Formula	Symmetry	System	Theory	Result
B2 CdY(111) surface	#221	terminated by a half-occupied layer of Cd, with Y beneath	r2SCAN meta-GGA	outer atoms move out from slab middle (Cd) -0.31 Å
Ga4GeSb2Te	I-42m	(110) surface, ending in half a plane of Sb over Ga	r2SCAN+rVV10	outer atoms move out from slab middle (Sb) 0.47 Å
orthorhombic Sb3Sc4Se(201) surface	#65	Sb3Sc4Se-terminated, with Sb3Sc4Se beneath	r2SCAN meta-GGA	outer atoms move out from slab middle (Sc) -0.19 Å; outer atoms move out from slab middle (Se) -0.06 Å
monoclinic C12H8Cl2FeN4(001) surface	#14	terminated by a half-occupied layer of H, with a half-occupied layer of H, C, CH, C, Cl, N, H, N, C, C, FeC2, C, C, N, H, N, Cl, C, CH, C, 2 H, 2 H and C beneath	r2SCAN+rVV10	outer atoms move out from slab middle (H) -0.04 Å
monoclinic C14H10Li2O6(10-3) surface	#14	terminated by H (out of C2H2O), with H (out of C2H2), C (out of C2H2O4), a half-occupied layer of C2H2, C, O (out of C2H2O), LiC, C2H2 (out of C2H2O), C4H4O4 (out of C6H6O4), C, C2HO (out of C2H2O) and LiC beneath	r2SCAN+rVV10	outer atoms move out from slab middle (H) 0.13 Å
orthorhombic AlCaPt(001) surface	#62	Ca-terminated, with Pt beneath	r2SCAN meta-GGA	outer atoms move out from slab middle (Ca) 0.12 Å
monoclinic Al2Au4La3(20-1) surface	#12	La-terminated, with Au beneath	r2SCAN meta-GGA	outer atoms move out from slab middle (La) -0.40 Å
AgSnO(PO4)	C2/c	(130) surface, ending in 2 O over 2 O and O	r2SCAN meta-GGA	outer atoms move out from slab middle (O) -0.18 Å
Sc3S4	C2/m	(100) surface, ending in half a plane of Sc over 2 S	r2SCAN meta-GGA	outer atoms move out from slab middle (Sc) -0.49 Å
Zr3Pd4Bi2Sb2	I-42m	(100) surface, ending in 2 Pd over Zr3Bi2Sb2	r2SCAN meta-GGA	outer atoms move out from slab middle (Pd) -0.23 Å
Ni2SiO4	Pnma	(110) surface, ending in half a plane of Ni over 2 O, SiO, O, Ni, half a plane of Ni and Ni	r2SCAN+U	outer atoms move out from slab middle (Ni) -0.19 Å
orthorhombic Ba6Ge5N2(001) surface	#59	terminated by 2 Ba, with BaGe2 beneath	r2SCAN meta-GGA	outer atoms move out from slab middle (Ba) 0.03 Å
monoclinic FeIn3O10Ti2(100) surface	#4	O-terminated, with O and 2 O beneath	r2SCAN+U	outer atoms move out from slab middle (O) 0.20 Å
tetragonal Co3Pt5(104) surface	#123	Co3Pt5-terminated, with Co3Pt5 beneath	r2SCAN meta-GGA	outer atoms move out from slab middle (Pt) 0.00 Å; outer atoms move out from slab middle (Co) -0.10 Å
monoclinic C4H4BrCsN2O3(100) surface	#14	H-terminated, with H and O beneath	r2SCAN+rVV10	outer atoms move out from slab middle (H) 0.32 Å
orthorhombic PdSr(110) surface	#63	Sr-terminated, with Pd beneath	r2SCAN meta-GGA	outer atoms move out from slab middle (Sr) -0.14 Å
orthorhombic Ni3Sn2(101) surface	#62	Sn-terminated, with 2 Ni beneath	r2SCAN meta-GGA	outer atoms move out from slab middle (Sn) 0.01 Å
hexagonal Al9BaFe2(10-10) surface	#191	terminated by a half-occupied layer of BaAl, with 2 Al beneath	r2SCAN meta-GGA	outer atoms move out from slab middle (Ba) -0.28 Å; outer atoms move out from slab middle (Al) 0.15 Å
orthorhombic CSiTi3(130) surface	#63	Si-terminated, with Ti beneath	r2SCAN meta-GGA	outer atoms move out from slab middle (Si) 0.07 Å
TiGeSb	P4/nmm	(001) surface, ending in Sb over Ti	r2SCAN meta-GGA	outer atoms move out from slab middle (Sb) -0.11 Å
tetragonal In2SeSn(101) surface	#122	terminated by a half-occupied layer of In, with Se, In and Sn beneath	r2SCAN+rVV10	outer atoms move out from slab middle (In) -0.53 Å
monoclinic Ba2GaLiS4(10-1) surface	#11	Li-terminated, with Ba beneath	r2SCAN+rVV10	outer atoms move out from slab middle (Li) -0.44 Å
A15 Cr3Si(100) surface	-	terminated by a half-occupied layer of Cr, with Cr2Si beneath	r2SCAN meta-GGA	outer atoms move out from slab middle (Cr) 0.22 Å
VW3	Fm-3m	(111) surface, ending in half a plane of V over W	r2SCAN meta-GGA	outer atoms move out from slab middle (V) -0.31 Å
tetragonal GdOSn(100) surface	#129	terminated by a half-occupied layer of GdOSn, with GdOSn beneath	r2SCAN meta-GGA	outer atoms move out from slab middle (O) -0.06 Å; outer atoms move out from slab middle (Gd) -0.21 Å; outer atoms move out from slab middle (Sn) -0.46 Å
BaCaSn3	Cmce	(001) surface, ending in half a plane of Ba over BaSn	r2SCAN meta-GGA	outer atoms move out from slab middle (Ba) -0.50 Å
Cu3VTe3Se	R3m	(11-20) surface, ending in half a plane of Cu2Te2 over CuVTeSe	r2SCAN meta-GGA	outer atoms move out from slab middle (Cu) -0.31 Å; outer atoms move out from slab middle (Te) 0.01 Å
monoclinic Au3Sb2Sn2(20-1) surface	#12	terminated by a half-occupied layer of Au, with AuSb beneath	r2SCAN+rVV10	outer atoms move out from slab middle (Au) -0.93 Å
orthorhombic B2Ir2La(001) surface	#70	Ir-terminated, with LaB2 beneath	r2SCAN meta-GGA	outer atoms move out from slab middle (Ir) -0.26 Å
orthorhombic B2Ce3N4(001) surface	#71	Ce-terminated, with 2 N beneath	r2SCAN meta-GGA	outer atoms move out from slab middle (Ce) -0.18 Å
Mg5ZrPd6	Immm	(011) surface, ending in half a plane of Mg over Pd, Mg, Pd, Mg, Pd and Zr	r2SCAN meta-GGA	outer atoms move out from slab middle (Mg) -0.05 Å
orthorhombic B4ErNi(211) surface	#55	B4ErNi-terminated, with B4ErNi beneath	r2SCAN meta-GGA	outer atoms move out from slab middle (Er) 0.02 Å; outer atoms move out from slab middle (Ni) -0.20 Å